Calculated properties

Crystal & Symmetry & Case & Theory & Vibration angle from a ⟨110⟩ direction for one of the two defect Si atoms [deg] \\
\hline
zinc-blende GaP & F-43m & Si on Ga's site next to Si on Ga's site, charge +1, C2v symmetry, local vibrational mode: the 2nd highest of 6, shared by the defect's Si and Si & r2SCAN meta-GGA & 6 \\